Calculated properties

Si diffusion along the coincidence interface of Mo(110) with Ti-terminated TiN(111), matched at 14:13 surface cells, rotated by 0.8°, TiN strained by 0.2% and -2.7%
functional: r²SCAN
remark: this method missed its lab check; an idealized interface
energy of substitutional Si relative to the lowest-energy Si configuration there: 0.00 eV
substitutional silicon–molybdenum vacancy pair energy relative to the most stable silicon state there: 2.60 eV
relative stability of the Si interstitial/interstitialcy (energy above the lowest-energy Si state there): 2.61 eV